| Crystal | Space group | Case | Method | Remark | Result |
|---|---|---|---|---|---|
| intermediate in the aqueous oxidation of the Si-C bond of Si(OH)F2-CH2SiH3 (a cluster model of SiC or SiCO) by H2O2 | - | 3 further explicit waters, etchant at 1 mol/L, multistep oxidation; at this point: adduct | ωB97M-V/SMD//B3LYP-D4 | - | WBI of the Si–C bond to the leaving group 0.77; charge of the central Si in Knizia's intrinsic atomic orbital scheme 1.84 e; IAO charge q(C) of the leaving atom -1.12 e |
| a free-standing (110) film of 10 cation layers cut from rock salt (Fm-3m) GaN | - | 2×2 cell, with 5 H2O taken up on each face per 50 Å² cell | r2SCAN+rVV10 | not checked against measurements | mean metal–ligand bond distance ⟨d⟩ in metal layer 1 numbered from the surface and averaged over the two faces 1.968 Å; mean metal–ligand bond distance ⟨d⟩ in metal layer 2 numbered from the surface and averaged over the two faces 2.022 Å; mean metal–ligand bond distance ⟨d⟩ in metal layer 3 numbered from the surface and averaged over the two faces 2.090 Å; mean metal–ligand bond distance ⟨d⟩ in metal layer 4 numbered from the surface and averaged over the two faces 2.100 Å; mean metal–ligand bond distance ⟨d⟩ in metal layer 5 numbered from the surface and averaged over the two faces 2.107 Å |
| 4H-silicon carbide | - | (B_C + V_Si) complex, hk pair with h on the C sublattice and k on the Si sublattice, net magnetic moment 1 μB when the charge is -2 and 0 μB when it is -3 | HISS | the same atoms are lower as another defect | total mass-weighted distortion ΔQ (-2/-3) 0.78 amu^½ Å; ΔR_max between charge states -2 and -3 0.08 Å |
| gaseous Rh(cyclo[CH2CHCHCHCHCH])(MeCp) | - | - | ωB97M-V//ωB97X-D3(BJ) | - | lowest-energy spin multiplicity 2 |
| second intermediate of Si–N bond hydrolysis assisted by H₃PO₄ in Si(NH₂)₃–NHBH₂ (SiBN cluster model) in aqueous solution | - | 3 further explicit waters, etchant at 1 mol/L, associative path; at this point: adduct | B3LYP-D4/C-PCM | - | Si–N_LG distance (LG: leaving group) 1.762 Å; silicon–oxygen distance in the new bond 1.652 Å; angle θ between the newly formed bond and the bond to the leaving group (LG) 117 degrees |
| single adsorbed Al atom on Al(111) surface-alloyed with Pd to 25% of the top layer | - | - | transition-state theory on RPBE with r2SCAN+rVV10's prefactor | not checked against measurements; the added element's arrangement is assumed; the prefactor is assumed, and may be tenfold off | site-exchange rate per path with a top-layer atom, 25 °C 1.4e+07 s⁻¹; site-exchange rate per path with a top-layer atom, 100 °C 2e+08 s⁻¹; site-exchange rate per path with a top-layer atom, 250 °C 4.1e+09 s⁻¹; site-exchange rate per path with a top-layer atom, 400 °C 2.2e+10 s⁻¹ |
| rutile titanium dioxide | P4₂/mnm, No. 136 | (F_O + V_Ti) complex, charge -3, atom: Ti with 5 O at 1.78 to 2.10 Å and 1 F at 1.95 Å, 1.9 Å from the defect | r2SCAN ΔSCF | such values missed their lab check, which had only other elements | Ti 2p core-level binding energy shift from the defect-free crystal -0.11 eV; Ti 2p BE shift due to initial-state effects, relative to the perfect lattice -0.23 eV; screening contribution to the Ti 2p binding-energy shift with respect to the pristine crystal 0.12 eV |
| gas-phase reaction Mo(CO)5(NMe3) → Mo(CO)5 + NMe3 | - | - | a collision-limit estimate on ωB97M(2)//PBE0-D3(BJ) | not checked against measurements | upper limit of log10 k∞ (k∞ in s⁻¹) at 200 °C 2.9 |
| α-cristobalite SiO2(101) with 4.9 single silanols per nm² | - | reaction O-Ta(NMe2)2(OH)2* + H2O → O-Ta(NMe2)(OH)3* + HNMe2 (co-reactant's ligand exchange; following O-H* + Ta(NMe2)5 → O-Ta(NMe2)4* + HNMe2 and then O-Ta(NMe2)4* + H2O → O-Ta(NMe2)3(OH)* + HNMe2 and then O-Ta(NMe2)3(OH)* + H2O → O-Ta(NMe2)2(OH)2* + HNMe2; the grafted Ta is bonded to one O and one OH of the surface), 1.63 nm² cell | transition-state theory on HSE06-D3(BJ)//r2SCAN+rVV10 | r2SCAN+rVV10 missed its lab check on barriers; the products lie above the transition state | log_10 k(400 °C) for barrier crossing by the adsorbed reactant (k in s⁻¹) 9.7 |
| TS1 for H₃O⁺ acid hydrolysis of the Si-O bond in SiF₃-OSiH₃, a SiO₂ cluster model, in water | - | 1 further explicit water, etchant at 1 mol/L, associative path; at this point: Si-O forms | B3LYP-D4/C-PCM | - | Si–O_LG distance (LG: leaving group) 1.634 Å; modulus of the imaginary frequency ω_i 200 cm⁻¹; length of the partially formed Si-O bond 2.227 Å; ∠(incoming group···central atom–leaving group) 83 degrees |
| zinc-blende InAs | F-43m | interstitial Co, in the growth that favours it most, with chemical potentials relative to the elements of 0 eV for Co | r2SCAN+rVV10 with HSE06 band edges | a lower state may be missing; the defect may not keep this charge in a larger cell; not checked against measurements | formation energy (charge +3, Fermi level at VBM) 1.85 eV |
| α-In₂Se₃-type single layer of AlGaS₂Se whose five atomic planes run S, Al, Se, Ga, S from the bottom up | - | energy zero: polar form, fourfold metal down, structure: AbCaB, sixfold metals, middle anion centred, lattice relaxed for this structure | r2SCAN+rVV10 | not checked against measurements | relative energy with respect to the polar structure 2.04 meV per 5-atom cell |
| the reaction AlH3(N(CH3)3)* → AlH3* + N(CH3)3* on Mo(110) precovered with 2.3 acac per nm² | - | 1.75 nm² cell, acac: acetylacetonate | harmonic transition-state theory on rev-vdW-DF2 | this method missed its lab check on clean surfaces' barriers; it may split as it lands; the layer has a lower arrangement that the search missed; only an estimate, as no saddle converged; may be too fast, as any rise to the separated fragments isn't counted | log10 k_f(200 °C) in s⁻¹ 0.7; log10 k_f(300 °C) in s⁻¹ 3.1; log10 k_f(400 °C) in s⁻¹ 4.8 |
| Ge-F cleavage by HF₂⁻(aq) in Ge(OH)₃-F | - | extra explicit waters: 3, etchant: 1 M, mechanism: associative | LC-ωPBE-D3(BJ)/SMD//B3LYP-D4 | this method missed its lab check; the change with temperature is unreliable | log10 of the reaction rate per bond in 1/s from the Eyring equation at 80 °C with 1 M etchant 7.6 |
| Ti3SiC2 | P63/mmc | In on Si's site | PBEsol on r2SCAN geometries | not checked against measurements | In impurity formation energy, referenced to bulk In and bulk Si 1.03 eV |
| w-aluminum nitride | - | (O_N + Zr_Al) complex, charge 0, spin 1, about Cs symmetry, nucleus: Al with 4 N at 1.84 to 1.90 Å, 3.26 Å from the atom with the most spin, mean of 2 alike | r2SCAN on HSE06 geometries | the ground state is unsure | ∫(ρ↑ − ρ↓) dV over the atom's Voronoi cell 0.012 electrons |
| monoclinic hafnium oxide | P2₁/c, No. 14 | (Ta_Hf + Hᵢ) complex, charge -1, spin 1/2, about C1 symmetry, nucleus: O with 2 Hf at 2.02 to 2.12 Å and 1 Ta at 2.07 Å, 2.07 Å from the atom with the most spin | HSE06 hybrid DFT | - | ¹⁷O A-tensor eigenvalue of smallest magnitude -1.51 MHz; ¹⁷O HFC principal value A_ii (second largest in magnitude) 7.80 MHz; largest-magnitude principal value of the ¹⁷O hyperfine tensor 9.03 MHz; core spin-polarisation contribution to A_iso(¹⁷O) 0.75 MHz |
| Al₂O₃(0001) (α phase, clean surface) | - | C atom (bonded to H, O and 2 C; one of 4 alike) of intact adsorbed Ti(OiPr)4, adsorbed at a surface density of 0.73 × 10¹⁴ per cm² | PBEsol ΔSCF on r2SCAN+rVV10 geometries | not checked against measurements | core-level C 1s binding-energy shift (relative to C bonded to H, O and 2 C in gaseous Ti(OiPr)4) -0.26 eV |
| 7-cation-layer α-Al₂O₃(0001) slab (corundum, R3̄c) in vacuum | - | indexed on a 4.8 × 4.8 × 13.0 Å cell, 2×2 cell, bare, 1 La for Al per 78 Å² cell, dopants in the middle layers | PBEsol on r2SCAN+rVV10 geometries | not checked against measurements | solution energy (taking up hexagonal La2O3 and giving off corundum) 4.281 eV per La; doping-induced change in vacuum-level offset (absolute value) 0.61 eV |
| ordered In₀.₂₅Al₀.₇₅As | P4̄3m, No. 215 | Ptᵢ defect, atomically ordered alloy | r2SCAN meta-GGA | - | distance between Pt and its nearest neighbor As in the +2 charge state 2.27 Å; distance between Pt and its nearest neighbor As in the +1 charge state 2.35 Å; distance between Pt and its nearest neighbor Al in the -1 charge state 2.42 Å |
| titanium nitride (TiN) | Fm3̄m, No. 225 | decohesion at a (100) layer of tungsten atoms substituting for titanium, 2.79 W/nm² (1 per 4 in-plane primitive cells), charge-neutral cell, cleaved between planes 2.12 Å apart, Ti and N in the outermost layer of both faces | r2SCAN meta-GGA | - | maximum local magnetic moment at a rigid opening of 2.2 Å 0.37 μB; maximum atomic moment m_max in the large-separation limit of rigid cleavage 0.60 μB |
| beta-Ga2O3 | C2/m | Hf on Ga's site next to a vacancy of Ga, on the Ga site with 4 O neighbours at a mean 1.84 Å and the Ga site with 4 O neighbours at a mean 1.84 Å, net spin 2 μB at charge 0 and 1 μB at charge -1 | HSE06 hybrid DFT | it has rearranged away from the named sites; one charge is never the lowest (negative U); the host also self-traps holes; such energies were too low in their lab check | vertical transition energy for radiative hole capture, initial charge state -1 0.63 eV; vertical absorption energy for exciting a valence band electron to the defect at charge 0 3.17 eV |
| amorphous indium-gallium oxide (1:1 In:Ga) | - | O atom (bonded to 1 In and 2 Ga; 3.01 Å from the defect) at an O vacancy with one H 4.3 Å away (charge -1; as H on metal; the missing O was bonded to 1 In and 2 Ga; the metals nearest to the vacant site are Ga at 1.6 Å, Ga at 1.7 Å, In at 1.8 Å, Ga at 2.7 Å and Ga at 4.2 Å) | LAK on r2SCAN geometries | such values missed their lab check; a learned potential made the glass; metals trap two of the electrons, and in HSE06 such forms are almost never as stable as charge +1 | ¹⁷O quadrupole coupling constant (C_Q) 5.18 MHz |
| am-InGaZnO₄ | - | O atom (bonded to 2 Ga and 1 Zn; 3.12 Å from the defect) at an O vacancy with one H 2.2 Å away (charge -1; as H on metal; the missing O was bonded to 1 Ga and 2 Zn; the metals nearest to the vacant site are Zn at 1.6 Å, Ga at 1.7 Å, Zn at 1.7 Å, Zn at 2.7 Å and Zn at 3.3 Å) | HSE06 on r2SCAN geometries | such values missed their lab check; a learned potential made the glass; it may ionize in a larger cell; metals trap two of the electrons, and in HSE06 such forms are almost never as stable as charge +1 | ¹⁷O quadrupole coupling constant (C_Q) 4.64 MHz |
| Si-Ge bond breaking by HF(aq) plus H₃O⁺(aq) in SiGe modeled as a Si(OH)₃-GeH₃ cluster | - | reactants plus 3 explicit H2O, preformed etchant complex conc. 1 M, associative mechanism | ωB97M-V/SMD//B3LYP-D4 | this method missed its lab check; in ωB97M-V/SMD it lies below a neighboring minimum, so is no barrier from that side | ΔG‡ of TS3 (step with 2 H transfers) with respect to the separated reactants at 25 °C 60.6 kJ/mol |
| amorphous Ga-Zn oxide (Ga:Zn = 2:1) | - | O atom (bonded to 4 Ga; to 3 Ga without the defect; 3.50 Å from the defect) at an O vacancy (charge +2; the missing O was bonded to 3 Ga; nearest metals Ga at 1.9 Å, Ga at 1.9 Å, Ga at 2.1 Å, Ga at 3.2 Å and Zn at 3.5 Å) | r2SCAN meta-GGA | not checked against measurements; a learned potential made the glass; includes a lasting rearrangement of the glass; without the cell's charged background, about 0.2 eV higher per unit of positive charge; with the core hole its sign may differ | initial-state oxygen 1s core-electron binding energy minus its mean value in the film without defects 0.81 eV; O 1s binding energy shift without final-state effects, relative to the same atom in the absence of the defect 0.39 eV |
| diamond(111), with one H on each top C atom | - | ordered monolayer of the alkyne C14H26 (C-H* + R-C≡CH → C-CH=CHR*, R = dodecyl) | optB88-vdW on rev-vdW-DF2 geometries | not checked against measurements; a small difference, which magnifies errors | reaction energy per additional molecule as coverage goes from 3.65 to 4.56 nm⁻² (negative if favourable) -2.9 eV; reaction energy per additional molecule as coverage goes from 4.56 to 5.21 nm⁻² (negative if favourable) -2.4 eV |
| otherwise H-covered Si(110) | - | band of the Si-H stretch of SiH bonded to three Si (one mode per cell) beside the reacting site before the step H2O(g) → OH* + H* (at two bonded surface atoms (bare Si and bare Si)), 1.3 nm² cell | rev-vdW-DF2 | not checked against measurements | per-cell infrared absorption intensity for light polarized normal to the surface 9.8 km/mol |
| clean GaAs(001)-c(4×4)β surface | - | reaction As(CH3)3(g) → As(CH3)2* + CH3* (dissociative adsorption) at the two atoms of one dimer (bare As and bare As), dimer at the centre of its block, simulation cell of 1.28 nm² | HSE06-D3(BJ)//r2SCAN+rVV10 | r2SCAN+rVV10 missed its lab check on barriers; the saddle covers only part of the step; the saddle may be that of another motion | forward reaction barrier from the adsorbed state 2.84 eV; relative energy of the transition state (zero = separated reactants) 2.04 eV |
| the reaction Ir(CH2CHCH2)(CO)3* → Ir(CH2CHCH2)(CO)2* + CO* on Ir(111) precovered with 7.4 O per nm² | - | 1.61 nm² cell | rev-vdW-DF2 | - | stretched Ir-O bond length in the TS geometry (bond breaking) 2.74 Å; ν_imag of the transition state (magnitude, slab frozen) 103 cm⁻¹; net Bader charge of the adsorbate at the transition state -0.14 e; ΔZPE‡ (forward) -0.01 eV |
| Al₂O₃/As-terminated In₀.₅Ga₀.₅As(001) | - | O atom (bonded to 3 Al at 1.76 to 1.87 Å; 3.2 Å from the defect's centre; 5.0 Å into the amorphous Al2O3 from the interface) at an O vacancy (charge 0; 2.8 Å into the amorphous Al2O3 from the interface) in a stack | r2SCAN ΔSCF on HSE06 geometries | atoms' shifts narrowly missed their lab check; one small model of the interface; the alloy is an ordered stand-in; not converged with the cell's size | XPS binding-energy shift of O 1s from the same atom's defect-free value -0.67 eV |
| (110) silicon with HfO₂ over an interlayer of SiO₂ | - | interstitial H (charge +1; 0.2 Å into the amorphous SiO2 from the SiO2/HfO2 interface nearest the channel's lower face; nearest its centre are H at 0.0 Å, O at 1.0 Å and O at 1.8 Å) in a stack | PBEsol on HSE06 geometries | atoms' shifts narrowly missed their lab check; one small model of the interface | initial-state Si 2p BE with the defect minus that without it, for one atom 3.4 Å from the defect center 0.12 eV; initial-state O 1s BE with the defect minus that without it, for one atom 3.4 Å from the defect center -0.02 eV; initial-state O 1s BE with the defect minus that without it, for one atom 3.5 Å from the defect center 0.38 eV; initial-state O 1s BE with the defect minus that without it, for one atom 3.6 Å from the defect center 0.05 eV |